According to HSE06+D3, Re3B in Cmcm (remark: from a calculation that gave no moduli) has an elastic constant C11 of 688 GPa, an elastic constant C12 of 310 GPa, an elastic constant C13 of 318 GPa, an elastic constant C33 of 660 GPa, an elastic constant C44 of -30.9 GPa and an elastic constant C66 of 281 GPa.
At the HSE06+D3 level, FeV2O4 in No. 227 (remark: D3 may have made this false; in the listed cell's axes, as a mean over any domains of the calculated I4_1/amd structure) shows an elastic constant C11 of 230 GPa, an elastic constant C12 of 180 GPa, an elastic constant C13 of 180 GPa, an elastic constant C33 of 230 GPa, an elastic constant C44 of 86.2 GPa and an elastic constant C66 of 86.2 GPa.
According to rev-vdW-DF2, inverse spinel iron orthotitanate in No. 74 (remark: in the model cell's axes, which needn't be the real crystal's) has an elastic constant C11 of 212 GPa, an elastic constant C12 of 124 GPa, an elastic constant C13 of 139 GPa, an elastic constant C33 of 221 GPa, an elastic constant C44 of 45.4 GPa and an elastic constant C66 of 28.4 GPa.
At the DFT-PBE level, NaBH4 in P42/nmc (remark: in the model cell's axes, which needn't be the real crystal's) shows an elastic constant C11 of 36.0 GPa, an elastic constant C12 of 6.4 GPa, an elastic constant C13 of 12.3 GPa, an elastic constant C33 of 38.7 GPa, an elastic constant C44 of 9.2 GPa and an elastic constant C66 of 5.7 GPa.